Q: What does DFT-HSE06 give for CoFe<sub>6</sub>Ni (Cmmm) (+6.75% shear strain between [010] and [100])?
A: The density of states within about 0.2 eV of the Fermi energy is 0.407 states/eV per atom, the spin polarisation near the Fermi level is -49.07 %, the maximum local spin moment is 3.135 μ_B, the energy difference ΔE with respect to the unstrained lattice is 7.471 meV atom⁻¹ and the τ<sub>shear</sub> is 3.669 GPa.

Task: estimate the PBEsol+SOC result for ScTiZr<sub>6</sub> (P-6m2).
Answer: density of states within about 0.2 eV of the Fermi energy 0.847 states/eV per atom